Computed values

tetragonal BaTiO3 in P4mm, +1.5% biaxial strain in the (100) plane by SevenNet-0 (machine-learned potential) -> E(ε) − E(0) 3.148 meV per atom, average in-plane stress (σ_xx + σ_yy)/2 (tensile > 0) 2.392 GPa
ordered Ge0.5Si0.5SSe in C2, no. 5, under uniaxial strain of -0.5% in the [001] direction by DFT (PBEsol) -> E(ε) − E(0) 0.050 meV per atom, σ (uniaxial, tension positive) -0.134 GPa
AlGaP2 in P-4m2, -2.25% uniaxial strain along [110] by rSCAN -> E(ε) − E(0) 3.106 meV per atom, σ (uniaxial, tension positive) -2.107 GPa
ScLuO3 in P3m1, +0.8% biaxial strain in the (0001) plane by DFT (PBE) -> E(ε) − E(0) 1.370 meV per atom, average in-plane stress (σ_xx + σ_yy)/2 (tensile > 0) 2.219 GPa
copper gallium selenide (CuGa5Se8) in P-42m, no. 111, under uniaxial strain of -2.4% in the [110] direction by PET-MAD-S 1.6 (machine-learned potential) -> E(ε) − E(0) 3.838 meV per atom, σ (uniaxial, tension positive) -2.134 GPa
3R-MoSe2, ε_biax = +1% in the (0001) plane by rev-vdW-DF2 -> E(ε) − E(0) 2.484 meV per atom, average in-plane stress (σ_xx + σ_yy)/2 (tensile > 0) 2.026 GPa
lead zirconium titanium oxide (Pb3ZrTi2O9) in Pmm2, no. 25, ε_biax = +1% in the (100) plane by r2SCAN meta-GGA -> E(ε) − E(0) 1.183 meV per atom, average in-plane stress (σ_xx + σ_yy)/2 (tensile > 0) 1.640 GPa
La2ScIn9 intermetallic in P-3m1, no. 164, ε_biax = +1% in the (0001) plane by SevenNet-l3i5 (machine-learned potential) -> E(ε) − E(0) 1.022 meV per atom, average in-plane stress (σ_xx + σ_yy)/2 (tensile > 0) 0.621 GPa
ordered Mg0.2Zn0.8O in R-3m, no. 166, (0001) biaxial strain, ε_∥ = -1.5%, ε_⊥ = 0 by r2SCAN meta-GGA -> E(ε) − E(0) 6.319 meV per atom, average in-plane stress (σ_xx + σ_yy)/2 (tensile > 0) -7.124 GPa
CdSiN2 in R3m, no. 160, ε_biax = -0.5% in the (0001) plane by r2SCAN meta-GGA -> E(ε) − E(0) 0.608 meV per atom, average in-plane stress (σ_xx + σ_yy)/2 (tensile > 0) -1.490 GPa
SnGe3Se4, sheet, +0.8% biaxial strain in its plane by SevenNet-l3i5 (machine-learned potential) -> E(ε) − E(0) 0.688 meV per atom, mean in-plane stress (σ_xx + σ_yy)/2 (negative in compression) 0.306 N/m
iron cobalt nickel boride (FeCo2NiB4) in Pm, no. 6, ε_biax = -3% in the (100) plane by DFT (PBE) (remark: doubtful) -> E(ε) − E(0) 21.98 meV per atom
Ir5Sn7 intermetallic in I4mm, no. 107, ε_biax = -4.5% in the (001) plane by PET-OMAD-S (machine-learned potential) -> E(ε) − E(0) 84.30 meV per atom, average in-plane stress (σ_xx + σ_yy)/2 (tensile > 0) -16.54 GPa
alpha-KHF2 in I4/mcm, no. 140, under uniaxial strain of -1.5% in the [100] direction by MACE-MPA-0 (machine-learned potential) -> E(ε) − E(0) 0.435 meV per atom, σ (uniaxial, tension positive) -0.643 GPa
Fe2Co2PtNi intermetallic in Amm2, no. 38, ε_biax = +2.4% in the (010) plane by DFT (PBEsol) (remark: doubtful) -> E(ε) − E(0) 10.28 meV per atom
InSnO3Br in Pmmm, no. 47, (001) biaxial strain, ε_∥ = +2.4%, ε_⊥ = 0 by MACE-MPA-0 (machine-learned potential) -> E(ε) − E(0) 13.59 meV per atom, average in-plane stress (σ_xx + σ_yy)/2 (tensile > 0) 5.096 GPa
lanthanum iridium silicide (LaIrSi3) in I4mm, no. 107, (001) biaxial strain, ε_∥ = -3%, ε_⊥ = 0 by PET-OMat-S (machine-learned potential) -> E(ε) − E(0) 28.93 meV per atom, average in-plane stress (σ_xx + σ_yy)/2 (tensile > 0) -9.104 GPa
ScGe2InTe5 in P3m1, +1% biaxial strain in the (0001) plane by DFT (PBE) (remark: doubtful: it includes the strain energy of another functional's geometry) -> E(ε) − E(0) 3.165 meV per atom
In2AsP in P-4m2, +1.2% biaxial strain in the (001) plane by DFT (PBEsol) -> E(ε) − E(0) 1.818 meV per atom, average in-plane stress (σ_xx + σ_yy)/2 (tensile > 0) 0.878 GPa
WMoSe2Te2 in P3m1, -2% biaxial strain in the (0001) plane by optB88-vdW -> E(ε) − E(0) 10.96 meV per atom, average in-plane stress (σ_xx + σ_yy)/2 (tensile > 0) -3.681 GPa
LaLuO3 in P3m1, -0.75% uniaxial strain along [11-20] by DFT (PBE) -> E(ε) − E(0) -0.067 meV per atom, σ (uniaxial, tension positive) 0.089 GPa
lanthanum yttrium scandium oxide (LaY2ScO6) in R3, no. 146, under uniaxial strain of +1% in the [11-20] direction by MACE-MPA-0 (machine-learned potential) -> E(ε) − E(0) 0.788 meV per atom, σ (uniaxial, tension positive) 1.738 GPa
ordered BaZr0.5Ti0.5O3 in P4/mmm, no. 123, under uniaxial strain of +0.75% in the [110] direction by DFT (PBEsol) -> E(ε) − E(0) 0.579 meV per atom, σ (uniaxial, tension positive) 1.918 GPa
MoSSe, 2D sheet, +3% equibiaxial in-plane strain by DFT-LDA -> E(ε) − E(0) 25.53 meV per atom, mean in-plane stress (σ_xx + σ_yy)/2 (negative in compression) 4.353 N/m